DFT results

B20 cobalt monosilicide (P2₁3), (001) face, 13.2 Å thick film by r²SCAN => mean distance to the nearest neighbour 2.291 Å, distance between the film's outermost nuclei 11.66 Å, shortest distance between two atoms 2.267 Å
orthorhombic In₂GaAs₂Sb (Imm2), (100) face, 8.6 Å thick film by r²SCAN => electron affinity 3.8 eV
beta-Ge3N4 (P63/m) by GGA-PBE => volume 13 Å³/atom
Li4Mg2AuGa (R3m), (11-20) surface, 9.2 Å film by RPBE+D3 (remark: doubtful) => density of states within about 0.2 eV of the Fermi level 0.416 states/eV per atom
Sc2O3 (P-3m1), (0001) surface, 16.7 Å film by WC (remark: doubtful: it includes the strain energy of another functional's geometry) => surface energy 0.6 J/m2
hexagonal molybdenum mononitride (P6₃/mmc), (10-10) face, 12.3 Å thick film by GGA-PBE => computed band gap 0.0 eV; vs expt.: bulk MoN (hexagonal, ordered, P63mc): band gap 0 eV (a metal, no gap)
orthorhombic ordered Hf₀.₈Zr₀.₂N (Immm), (010) face, 9.0 Å thick film by GGA-PBEsol => work function 2.3 eV
monoclinic Sn₃Ge₂SiN₈ (Pm), neutral point defect V_Sn (site 1 of 3), 28-atom supercell, elemental reference states by PET-OMat-S (machine-learned potential) => defect formation energy 7.7 eV
orthorhombic Sc₆AlInN₈ (Pmm2) by r²SCAN => volume 11 Å³/atom
monoclinic Fe₃Ni₅B₄ (Pm) by LDA (remark: doubtful: it includes the strain energy of another functional's geometry) => energy of mixing from Ni2B and Fe2B in the I4/mcm structure 59.37 meV/atom
orthorhombic VNbO₄ (Pmma), neutral point defect v_O (next to 1 Nb and 2 V), supercell of 24 atoms by GGA-PBE => density of states within about 0.4 eV of the Fermi level 0.433 states/eV per atom, spin polarisation near the Fermi level 44.52 %, net spin moment of the cell 6.344 μB, largest spin moment on one atom 1.217 μB
tetragonal ordered Sn₀.₅Si₀.₅O₂ (P-42₁m) by GGA-PBEsol => lattice constant a 4.471 Å, lattice constant c 5.938 Å
tetragonal RuCuAl₄ (P4/nmm), (100) face, 10.3 Å thick film by GGA-PBE => surface energy 1.3 J/m2
trigonal TaNbN (P3m1), vanadium-on-Ta substitution, 1 of 9 replaced by GGA-PBEsol => substitution energy 0.1 eV
cubic Ni₂ZnCu (Fm-3m), (110) face, 8.0 Å thick film by GGA-PBE => work function 4.8 eV
NiCu (C2/m), (001) surface, 16.8 Å film by AM05 => work function 4.5 eV
rhombohedral Re₄As₆S₃ (R3m), point defect Nb_Re (next to 3 As, 3 Re and 3 S), 1 of 8 replaced by LDA (remark: doubtful: it includes the strain energy of another functional's geometry) => substitution energy -0.1 eV
Ba4Ta2O9 (P63/m), La substituting for Ba (site 3 of 3), 1 in 8 by GGA-PBE (remark: doubtful: it includes the strain energy of another functional's geometry) => substitution energy -0.2 eV
In₅GaSe₆, neutral point defect Ga_Se (site 5 of 6) in a sheet, supercell of 36 atoms by GGA-PBEsol (remark: doubtful) => work function 5.0 eV
NiAs-type chromium monotelluride (P6₃/mmc), (11-20) face, 8.1 Å thick film by GGA-PBE => density of states within about 0.4 eV of the Fermi level 0.634 states/eV per atom, spin polarisation near the Fermi level 39.62 %, largest spin moment on one atom 3.598 μB
W2MoSiGe5 (C2), (001) surface, 6.7 Å film by GGA-PBE => work function 4.4 eV
cubic Ca₆Ge₂SO (Fm-3m) by GGA-PBE (remark: doubtful: the cell and its end members may not have kept one structure) => energy of mixing from Ca3GeO and Ca3GeS in the Pm-3m structure 4.185 meV/atom
monoclinic Y₂GaAlN₄ (Cm), (010) face, 7.0 Å thick film by PET-OMat-S+D3(BJ) (machine-learned potential) => surface energy 1.1 J/m2
SnSi4C5 (R3m) by GGA-PBE => lattice constant a 3.194 Å, lattice constant c 39.43 Å
InSb (Imm2), (100) surface, 8.4 Å film by GGA-PBEsol => mean distance to the nearest neighbour 3.025 Å, distance between the film's outermost nuclei 5.903 Å, shortest distance between two atoms 3.007 Å
triclinic Mo₃Se₂S₄ (P1) by GFN1-xTB (tight binding) (remark: doubtful: it relaxed to a cell whose proportions differ from the given one's by over 8%) => mean electron mass 1.01 m_e
NaLiCO3 (C2/m) by r2SCAN+D3(BJ) (remark: doubtful: it includes the strain energy of another functional's geometry) => energy of mixing from Na2CO3 and Li2CO3 in the C2/m structure 60.79 meV/atom
tetragonal AgO₄I (I-42m), (100) face, 13.0 Å thick film by GGA-PBEsol => ionization energy 6.7 eV
monoclinic Hf₂Ti₃NbN₆ (C2/m) by LAK => density of states within about 0.4 eV of the Fermi level 0.402 states/eV per atom
Ga3AsSb2 (P3m1), Ge substituting for Sb (site 1 of 2), under +3% of biaxial strain in the (0001) plane ({111} on the underlying cubic axes), 1 in 8 by LDA => lattice constant a 4.308 Å, lattice constant c 10.01 Å, mean distance from the doped site to its 4 nearest neighbours 2.454 Å, change in volume per atom -0.876 %
rhombohedral antimony, (11-20) face, 6.6 Å thick film by GGA-PBE => ionization energy 4.7 eV
orthorhombic ZnCd₃Te₂Se₂ (Cmm2) by Stillinger-Weber (force field) => bulk modulus 52 GPa